Within r²SCAN, InGa3Al2N6 (space group C222) ((001) plane strained biaxially by -3%) is found to have a longest distance from N to its first shell of neighbours of 2.099 Å and a strain normal to the (001) plane of 3.179 %.
Within r²SCAN, Ta3N5 (space group Cmcm) (-3% uniaxial strain along [100]) is found to have a longest distance from N to its first shell of neighbours of 2.270 Å and a mean transverse strain of 1.103 %.
MgScNO (space group Pbcm) was studied in HSE, where its longest distance from N to its first shell of neighbours equals 2.197 Å.
Within r²SCAN+D3(BJ), C6H11NO5 (space group P1) (uniaxial strain ε = +1.5% along [010]) is found to have a longest distance from N to its first shell of neighbours of 1.052 Å and a mean transverse strain of -0.401 %.
Within r²SCAN+D3(BJ), C6H6BrN (space group P21/m) (under 6 GPa pressure) is found to have a longest distance from N to its first shell of neighbours of 1.329 Å and a change in volume of -21.63 %.
Within r²SCAN+D3(BJ), C2H5N7O4 (space group P21/c) is found to have a longest distance from N to its first shell of neighbours of 1.398 Å.
Within r²SCAN+D3(BJ), C6H8N2 (space group P21/c) (under 1.5 GPa pressure) is found to have a longest distance from N to its first shell of neighbours of 1.338 Å and a change in volume of -8.940 %.
Within r²SCAN, C13H11Br2N2Sb (space group Cm) (+1% biaxial strain in the (001) plane) is found to have a longest distance from N to its first shell of neighbours of 1.354 Å.
GaAl6NAs6 (space group Cm) (uniaxial strain ε = +2.4% along [100]) was studied in r²SCAN, where its longest distance from N to its first shell of neighbours equals 2.179 Å and its mean transverse strain equals -0.721 %.
Within HSE, Lu2C2N4O (space group C2/c) ((001) plane strained biaxially by -1.5%) is found to have a longest distance from N to its first shell of neighbours of 1.226 Å and a strain normal to the (001) plane of 0.979 %.
C10H8N2 (space group P21/c) (under 1.5 GPa pressure) was studied in HSE06+D3, where its longest distance from N to its first shell of neighbours equals 1.168 Å and its change in volume equals -10.46 %.
C6H4BrNO (space group P21/c) (under 6 GPa pressure) was studied in HSE06+D3, where its longest distance from N to its first shell of neighbours equals 1.334 Å and its change in volume equals -23.63 %.
NbVN2 (space group Pmm2) (uniaxial strain ε = +1.5% along [010]) was studied in r²SCAN, where its longest distance from N to its first shell of neighbours equals 2.187 Å and its mean transverse strain equals -0.284 %.
Within HSE, Si2CN4 (space group Aea2) (uniaxial strain ε = -0.5% along [010]) is found to have a longest distance from N to its first shell of neighbours of 1.728 Å and a mean transverse strain of 0.240 %.
Within HSE06+D3, C14H14Cl2HgN2O (space group P-1) (under 3 GPa pressure) is found to have a longest distance from N to its first shell of neighbours of 1.394 Å and a change in volume of -15.03 %.
Within r²SCAN, ordered Hf0.5Zr0.5N (space group C2/m) ((001) plane strained biaxially by -0.5%) is found to have a longest distance from N to its first shell of neighbours of 2.331 Å and a strain normal to the (001) plane of 0.385 %.
Within HSE06+D3, C10H7F2N3O (space group P-1) (under 1 GPa pressure) is found to have a longest distance from N to its first shell of neighbours of 1.433 Å and a change in volume of -6.180 %.
Within r²SCAN, Nb2VN3 (space group Cm) (uniaxial strain ε = +1.2% along [100]) is found to have a longest distance from N to its first shell of neighbours of 2.241 Å and a mean transverse strain of -0.264 %.
Within HSE06+D3, C4H6I2N2Zn (space group Cmcm) (under 4 GPa pressure) is found to have a longest distance from N to its first shell of neighbours of 1.147 Å and a change in volume of -22.02 %.
Si4H8N2S2 (space group C2/c) ((100) plane strained biaxially by -2%) was studied in r²SCAN+rVV10, where its longest distance from N to its first shell of neighbours equals 1.468 Å and its strain normal to the (100) plane equals 1.457 %.
C7H9NO2S (space group P1) was studied in HSE06+D3, where its longest distance from N to its first shell of neighbours equals 1.018 Å.